Task: estimate the HSE06 result for Y4CoGa3W4O24 (P1).
Answer: calculated band gap 3.71 eV

Task: estimate the DD-r²SCANH with spin-orbit coupling result for ordered WTe₀.₅S₁.₅ (Pm, monoclinic).
Answer: excess of the least direct gap over the band gap by DD-r2SCANH 0.40 eV

Task: estimate the r²SCAN result for CdBi₂O (Pmna, orthorhombic).
Answer: density 9.28 g/cm³, energy above competing phases 38 meV/atom, cohesive energy 2.71 eV/atom and states at Fermi level 0.06 per eV per atom

Task: estimate the r²SCAN result for Li₃Rh (P6₃/mmc, hexagonal).
Answer: bulk modulus 38 GPa

Q: What does r²SCAN+rVV10 give for NaAu (P6₃/mmc, hexagonal)?
A: The volume is 24.6 Å³ per atom.

Q: What does r²SCAN, with independent particles give for NbP₂ (C2/m, monoclinic)?
A: The film's extinction coefficient k at 365 nm is 2.22 and the film's refractive index n at 365 nm is 4.02.

Task: estimate the r²SCAN result for Fe₇Si₆ (R3̄, rhombohedral).
Answer: density 7.00 g/cm³, energy above competing phases 11 meV/atom, cohesive energy 4.92 eV/atom and states at Fermi level 0.13 per eV per atom

Q: What does phonons at Γ and the response to a field (r²SCAN) give for Rb2InAlSn4 (P21) (temperature: 900, bands: hse06, carriers: electrons, doping: 19)?
A: The static permittivity, as AMSET was given it is 21.1 and the polar phonon's effective energy is 7 meV.